Computed values

Crystal, Space group, Case, Theory, Remark, Result
interstitial Cu in amorphous TeO2, -, "defect charge +1, ensemble average over cells", PBEsol on r2SCAN geometries, not checked against measurements; a learned potential made the glass, barrier to migrate 10 Å from its lowest site 0.84 eV
gaseous (3-aminopropyl)triethoxysilane (APTES), -, "C atom (bonded to 2 H, O and C; one of 3 alike), isolated-molecule calculation", PBEsol ΔSCF on r2SCAN+rVV10 geometries, -, "core-level C 1s binding energy (from the vacuum level, calibrated to one measured line) 291.83 eV; core-level C 1s binding-energy shift (relative to C bonded to 4 H in gaseous CH4) 0.99 eV"
"NbCl5 bound to hydroxylated α-Al2O3(0001), areal density of bridging OH 15.3/nm²", -, molecularly adsorbed at 0.73 per nm², r2SCAN+rVV10, a bond of the surface opens, deformation energy of the surface 1.99 eV; deformation energy of the adsorbate 1.21 eV; interaction energy of the deformed adsorbate and surface -4.46 eV; nonlocal dispersion term of the adsorption energy -0.50 eV; zero-point energy change on adsorption 0.02 eV; highest harmonic wavenumber of the adsorbate 452 cm-1
the gas-phase reaction InCl2Br → InClBr + Cl, -, -, CCSD(T)//PBE0-D3(BJ), not checked against measurements, bond dissociation enthalpy at 298 K 352.0 kJ/mol
interstitial molecular O2 in amorphous indium gallium oxide (In:Ga = 1:2), -, "charge -2, as a peroxide ion, with O bonded to Ga at 1.95 Å, Ga at 2.01 Å, and O bonded to Ga at 2.07 Å, In at 2.41 Å", r²SCAN, a learned potential made the glass, "O-O bond length 1.484 Å; highest harmonic wavenumber of the defect's atoms, with the host held 858 cm-1; mean Bader charge of that O -0.72 e"
gaseous SnHEt3, -, name: triethylhydridotin, ωB97X-D3(BJ), -, Sn-H distance (center to ligand) 1.719 Å; Sn-C distance (center to ligand) 2.142 Å; smallest C-Sn-C angle 108 degrees; largest C-Sn-C angle 110 degrees; smallest C-Sn-H angle 109 degrees; largest C-Sn-H angle 111 degrees
hydrogen-free a-SiOC containing 9 at.% carbon (Si42C10O64 cell), -, "one Ar atom, at one supercell's bottleneck, ringed by 10 Si, 1 C and 9 O atoms and centred 2.33 Å from the nearest atom of the empty host, with a closest Ar–O contact of 2.57 Å", transition-state theory on r2SCAN+rVV10, not checked against measurements; the glass is a bond-switching model; may hold only below about 10^5 Pa; uncertain by an order of magnitude or more; a real film may be far more permeable, "log10 of the permeability in mol/(m s Pa) (that cell's, dilute gas, 25 °C) -29.7"
B4 zinc(II) oxide, -, "Mo_Zn center, q = +4", HSE, -, distance from Mo to O (the nearest O) 1.76 Å; distance from Mo to O (the 2nd to 4th nearest O) 1.77 Å
phosphorus-doped oxide (PSG) with 1 P per 8 Si (Si32P4O74 cell), -, "one H2O molecule, energetically preferred site in one glass model, centered 1.96 Å from the nearest atom of the unperturbed network, closest approach H–O at 1.63 Å", r2SCAN+rVV10, not checked against measurements; the glass is a bond-switching model, "solution energy (from the free gas, negative if bound) -0.62 eV; zero-point correction to the solution energy 0.14 eV"
amorphous In2O3, -, "O atom (bonded to 3 In; 3.21 Å from the defect) at interstitial H (charge -1; as a hydroxyl; nearest metals In at 2.6 Å, In at 2.7 Å, In at 3.0 Å, In at 3.2 Å and In at 3.2 Å)", HSE06 on r2SCAN geometries, "such values missed their lab check; a learned potential made the glass; it may ionize in a larger cell; metals trap two of the electrons, and in HSE06 such forms are almost never as stable as charge +1; includes a lasting rearrangement of the glass", quadrupole coupling C_Q of ¹⁷O -2.68 MHz
H-covered GaN(000-1), -, "reaction H* + H* → H2(g) (recombinative desorption) at two neighbouring top atoms (N-H and N-H), H on three top atoms in four, 1.05 nm² cell", HSE06-D3(BJ)//r2SCAN+rVV10, not checked against measurements, reaction energy (to the separated products) 5.17 eV
reactant complex of the gas-phase reaction Zr(N(CH3)2)4 + SiH(NH2)3 → ZrH(N(CH3)2)3 + Si(NH2)3(N(CH3)2), -, singlet; second reactant: a molecular model of a hydride on nitride; surface modeled: silicon nitride, ωB97X-D3(BJ), -, Zr-N distance (bond that the reaction breaks) 2.05 Å; Zr-N Mayer bond order (bond that the reaction breaks) 0.95; Si-H distance (bond that the reaction breaks) 1.48 Å; Si-H Mayer bond order (bond that the reaction breaks) 0.95; Zr-H distance (bond that the reaction forms) 3.87 Å; Zr-H Mayer bond order (bond that the reaction forms) 0.00
"Lu/Ta co-substituted Pca2₁ ZrO2 (Lu on 6.25% of cation sites, Ta on 6.25% of cation sites)", -, "stress-free, one Zr28Lu2Ta2O64 SQS, monodomain, 1 = long axis, 3 = polarization direction with fluorite as the nonpolar reference", GGA-PBEsol, not checked against measurements, "piezoelectric constant d33 -2.4 pm/V; piezoelectric constant d31 -2.7 pm/V; piezoelectric constant d32 -2.8 pm/V; piezoelectric constant d15 -3.0 pm/V; piezoelectric constant d24 9.8 pm/V; piezoelectric constant d33,f of a clamped film (along c) -4.23 pm/V"
"Ge(001)-(2×1):H surface, apart from the reacting sites", -, "reaction SiH3* + H* → SiH2* + H2(g) (elimination from an adsorbed fragment; the group's H leaves with the other site's H) at neighbouring atoms of two dimers in one row (Ge-SiH3 and Ge-H), periodic surface cell, 2.56 nm²", HSE06-D3(BJ)//r2SCAN+rVV10 with a ωB97M-V cluster correction, "not checked against measurements; may be too high, as the path was followed without spin; the path's product lies well above the lowest", reverse barrier (from the adsorbed products) 0.38 eV
MoHCp(CO) adsorbed on Mo(110), -, -, r2SCAN+rVV10//rev-vdW-DF2, the same calculation in rev-vdW-DF2 missed its lab check, "formation energy (against Mo(s), CH4(g), H2O(g) and H2(g)) 4.65 eV"
bulk Rh, Fm-3m, etch reaction Rh(s) + HCOOH(g) → Rh(HCOO)(g) + 0.5 H2(g), rev-vdW-DF2//r2SCAN+rVV10, only r2SCAN+rVV10 has a lab check's verdict, overall reaction energy per atom removed 4.93 eV
bilayer of WSSe (Se-W-S from the bottom) on MoSSe (Se-Mo-S from the bottom) midway between AbA BcB and AbA CaC stacking, -, "bottom-up stacking notation, uppercase anions, strained into a commensurate 1×1 cell", LDA, not checked against measurements, energy relative to AbA BcB stacking 13.28 meV per unit cell; interlayer spacing between the facing atomic planes 3.122 Å; electrostatic potential step (vacuum above minus below) -1276.3 mV
"hydroxylated monoclinic HfO2(-111) surface (2.3 terminal OH/nm², 2.3 bridging OH/nm²)", -, "C atom (in C7H12HfNO; bonded to 3 H and N; one of 2 alike) of the adsorbed product of the step O-Hf(C5H5)(NMe2)2* + H2O → O-Hf(C5H5)(NMe2)(OH)* + HNMe2 (earlier: HfCp(NMe2)3 binds at O-H and loses NMe2 as HNMe2), coverage = 0.76/nm2", r2SCAN+rVV10, the product may have lower forms, shortest bond length C-H 1.09 Å; longest bond length C-H 1.10 Å; bond length C-N 1.48 Å; height above the adsorbate-free surface's top heavy atom 1.1 Å
the gas-phase reaction Hf(CH3O)3Cp + B(OH)(OSiH3)2 → Hf(OB(OSiH3)2)(CH3O)3 + CpH, -, second reactant: a molecular model of boron's hydroxyl; surface modeled: silica, PW6B95-D3(BJ)//ωB97X-D3(BJ), "not checked against measurements; another of the model's groups binds in the highest saddle, which may lie too low; part of the path wasn't followed, so the barrier may be higher", "activation enthalpy at 298 K (from separated reactants, singlet path) 48.2 kJ/mol"
amorphous SiO2 with 4.1 OH per nm², -, "reaction O-H* + Mo(NtBu)2(NMe2)2 → O-Mo(NtBu)2(NMe2)* + HNMe2 (Mo(NtBu)2(NMe2)2 = bis(tert-butylimido)bis(dimethylamido)molybdenum) at a full inhibitor layer of (dimethylamino)trimethylsilane (bound by SiMe3(NMe2) + H* → SiC3H9* + C2H7N; 2.8 per nm²), less one molecule per cell,, 1.45 nm² cell, gas at 10 Pa", transition-state theory on rev-vdW-DF2//r2SCAN+rVV10, not checked against measurements; one patch of a glass that a learned potential made; the slab has a lower form; with estimated vibrations, "log10 of the net rate per site in s⁻¹, ignoring competing reactions (150 °C) -0.7; log10 of the net rate per site in s⁻¹, ignoring competing reactions (250 °C) -1.5; log10 of the net rate per site in s⁻¹, ignoring competing reactions (350 °C) -2.0"
Dy2O3, Ia-3, "Al on Dy's site, on the 8a site with 6 O neighbours at a mean 2.28 Å", HSE, -, "distance from the Al atom to its nearest neighbour, O (charge 0) 2.02 Å; displacement of the Al atom from the lattice site (charge 0) 0.01 Å"
aqueous cleavage of the Si-O bond of Si(CH3)3-OSi(OH)3 (a cluster model of a silylated oxide or low-k film) by HF with H3PO4, -, "3 extra explicit H2O, [preassociated etchant] = 1 M, direct route, no adduct", ωB97M-V/SMD//B3LYP-D4, this method missed its lab check, "Gibbs energy barrier at 25 °C (largest rise from the reactants or any minimum reached first) 91.4 kJ/mol; log10 of the Eyring rate per bond in s⁻¹ (25 °C, 1 mol/L of preassociated etchant) -3.2"
amorphous 10:1:1 indium-gallium-zinc oxide, -, "In atom (bonded to 5 O at 2.10 to 2.23 Å), quenched sample no. 4, free of defects", HSE06 on r2SCAN geometries, "such values missed their lab check, which had only other elements; a learned potential made the glass", quadrupole coupling C_Q of ¹¹⁵In -160 MHz
gas-phase ion-pair formation e⁻ + Ta(OEt) → Ta⁺ + OEt⁻ + e⁻, -, -, PBE0-D3(BJ)//ωB97X-D3(BJ), not checked against measurements; an atom's spin-orbit lowering may be too small, thermochemical threshold energy at 0 K 10.20 eV
a-Si3N4 with an areal density of 4.3 per nm² for NH2 and 4.3 per nm² for NH, -, "(cyclopentadienyl)tris(dimethylamido)hafnium adsorbed on a full inhibitor layer of 2,2,6,6-tetramethyl-3,5-heptanedione (enol) (bound by Hthd + NH2* → C11H19O2* + NH3; 1.7 per nm²), less one molecule per cell,, simulation cell cross-section 1.16 nm²", r2SCAN+rVV10, not checked against measurements; one patch of a glass that a learned potential made; the reference layer relaxed to a lower form; the slab has a lower form, molecular adsorption energy (negative if bound) -0.94 eV
clean (110) surface of tungsten in comparison with amorphous SiO2 bearing 4.1 OH per square nanometer, -, "initial uptake of HfCl4 after the inhibitor p-toluidine (100 Pa; a full layer wherever it stays), precursor pressure of 10 Pa", transition-state theory on optB88-vdW//r2SCAN+rVV10 (no better than guessing on published processes), "r2SCAN+rVV10 missed its lab check on sticking probabilities; first steps on ideal surfaces, not a film's selectivity; one patch of a glass that a learned potential made; the limits are for a further step that takes 1 s or no time; the slab has a lower form; this approach missed its lab check on selectivity", lower limit of log10 of the uptake rate on W(110) over that on SiO2 (150 °C) -10.9; lower limit of log10 of the uptake rate on W(110) over that on SiO2 (250 °C) -9.8; lower limit of log10 of the uptake rate on W(110) over that on SiO2 (350 °C) -9.0; upper limit of log10 of the uptake rate on W(110) over that on SiO2 (150 °C) 0.0; upper limit of log10 of the uptake rate on W(110) over that on SiO2 (250 °C) -4.4; upper limit of log10 of the uptake rate on W(110) over that on SiO2 (350 °C) -4.5
AlN, P63mc, "wurtzite structure, in tension along [10-10], other stresses relaxed", HSE06 on r2SCAN geometries, on a coarse k-mesh that may miss the band edges, band gap (at r2SCAN's highest stress) 4.00 eV
"In/Ta co-substituted ZrO2 (monoclinic, P21/c) with cation fractions of 12.5% and 12.5%, respectively", -, "zero pressure, one Zr24In4Ta4O64 SQS", LDA, not checked against measurements, shortest edge of the pseudocubic cell 5.069 Å; middle edge of the pseudocubic cell 5.170 Å; longest edge of the pseudocubic cell 5.225 Å
amorphous SiOₓ (x = 1.5) containing one interstitial Cu atom, -, "q = +1, midgap Fermi level, mean over the most stable site in each supercell", HSE06 on r2SCAN geometries, not checked against measurements; the glass is a bond-switching model; the glass settled further in some cells, solution energy (against a free Cu atom) -0.82 eV
low-density amorphous structure of InGaZnO4 at 4.75 grams per cubic centimetre, -, "O atom (bonded to 2 In and 2 Ga; 3.35 Å from the defect) at an O vacancy (charge 0; the missing O was bonded to 1 In, 1 Ga and 1 Zn; nearest metals In at 1.7 Å, Ga at 1.7 Å, Zn at 2.4 Å, Ga at 3.0 Å and Zn at 3.7 Å)", r²SCAN, such values missed their lab check; a learned potential made the glass, quadrupole coupling C_Q of ¹⁷O 4.02 MHz; field-gradient asymmetry η 0.18
H interstitial in amorphous In-Ga-Zn-O (In:Ga:Zn = 2:2:1), -, site-averaged (3 sites) with 1 Ga + 1 Zn in the surrounding shell, HSE, a learned potential made the glass; not checked against measurements; in r2SCAN it would probably ionise first at some sites, "lowest single-hop barrier (charge -1, H moves among the metals) 0.62 eV"
gaseous SnF(OH)3⁺, -, "doublet, cation of: fluorotrihydroxotin", ωB97X-D3(BJ), -, Hirshfeld charge on the Sn atom 1.06 e; Hirshfeld charge on the F atom -0.20 e; least positive Hirshfeld charge on one hydroxo ligand -0.05 e; most positive Hirshfeld charge on one hydroxo ligand 0.10 e; Hirshfeld spin population on the Sn atom 0.00; Hirshfeld spin population on the F atom 0.00